First-principles data

GGA-PBEsol predicts that ordered Mo0.5W0.5Si2 (100) (Cmmm, orthorhombic) (4.5 Å thick film) has a surface energy of 2.46 J/m2.
PET-OMat-S (machine-learned potential) predicts that ordered Ta0.5Nb0.5P2 (010) (Cm, monoclinic) (9.9 Å thick film) has a surface energy of 1.68 J/m2.
WC gives ZrGa2-type Al2Ti (010) (6.1 Å thick film) (remark: doubtful: it includes the strain energy of another functional's geometry) a surface energy of 1.73 J/m2.
LDA predicts that the (110) surface of SnS (Pnma) (5.6 Å film) (remark: doubtful: it includes the strain energy of another functional's geometry) has a surface energy of 0.57 J/m2.
PBE+D3 gives the (001) surface of carobbiite (potassium fluoride) (15.9 Å thick film) (remark: doubtful: it includes the strain energy of another functional's geometry) a surface energy of 0.32 J/m2.
GGA-PBEsol predicts that the (10-10) surface of wurtzite ZnS (P63mc) (13.3 Å film) (remark: doubtful: it includes the strain energy of another functional's geometry) has a surface energy of 0.47 J/m2.
LDA predicts that NbTi3N4 (11-20) (R-3m, rhombohedral) (6.0 Å thick film) has a surface energy of 3.11 J/m2.
GGA-PBE predicts that SnCu2MgSe4 (100) (C2/m, monoclinic) (19.0 Å thick film) has a surface energy of 0.22 J/m2.
GGA-PBEsol predicts that the (110) surface of PtNi4Al5 (P4/mmm) (8.2 Å film) has a surface energy of 1.67 J/m2.
GGA-PBE predicts that β-germanium nitride (0001) (P63/m, hexagonal) (7.7 Å thick film) (remark: doubtful: it includes the strain energy of another functional's geometry) has a surface energy of 1.93 J/m2.
r²SCAN gives the (110) surface of B2 RuAl (Pm-3m) (4.2 Å film) a surface energy of 2.60 J/m2.
GGA-PBEsol gives wurtzite gallium phosphide (10-10) (P63mc, hexagonal) (10.0 Å thick film) a surface energy of 0.75 J/m2. In the lab, GaP (F-43m) shows a surface energy of 2.6 J/m² (single crystal, (100) face, indentation bend fracture).
MACE-MPA-0+D3(BJ) (machine-learned potential) gives Al2InSbAs2 (100) (Imm2, orthorhombic) (8.4 Å thick film) a surface energy of 0.69 J/m2.
GGA-PBEsol predicts that AlMg (001) (Fd-3m, cubic) (8.5 Å thick film) has a surface energy of 0.92 J/m2.
GGA-PBE predicts that the (100) surface of In4GaSb5 (I-4m2) (7.0 Å film) has a surface energy of 0.40 J/m2.
PET-OMat-S (machine-learned potential) predicts that the (110) surface of Hf2RuNi (P4/mmm) (8.9 Å film) has a surface energy of 1.65 J/m2.
revPBE+D3(BJ) predicts that Ca3BN3 (110) (P4/mmm, tetragonal) (12.5 Å thick film) (remark: doubtful: it includes the strain energy of another functional's geometry) has a surface energy of 1.00 J/m2.
GGA-PBE gives SnGeSb2Te5 (010) (Cm, monoclinic) (9.1 Å thick film) (remark: doubtful: it includes the strain energy of another functional's geometry) a surface energy of 0.19 J/m2.
GGA-PBEsol predicts that V3Si4As2 (001) (C222, orthorhombic) (12.9 Å thick film) has a surface energy of 2.03 J/m2.
GGA-PBEsol gives the (110) surface of tantalum carbide (TaC) (F-43m, cubic) (10.2 Å thick film) a surface energy of 2.48 J/m2. When TaC (phase not stated) is measured, the mean surface energy is 1.29 J/m² (1373 K).
LDA gives the (11-20) surface of delta-WN (P-6m2) (14.2 Å film) (remark: doubtful: it includes the strain energy of another functional's geometry) a surface energy of 2.28 J/m2.
GGA-PBE predicts that WGeSi (110) (I4mm, tetragonal) (11.5 Å thick film) (remark: doubtful: it includes the strain energy of another functional's geometry) has a surface energy of 1.95 J/m2.
GGA-PBE predicts that the (110) surface of MnFe (P4/mmm) (5.1 Å film) (remark: doubtful: it includes the strain energy of another functional's geometry) has a surface energy of 3.47 J/m2.
PW91 gives the (110) surface of FeCoPd2 (Pmmm) (8.8 Å film) (remark: doubtful: it includes the strain energy of another functional's geometry) a surface energy of 1.69 J/m2.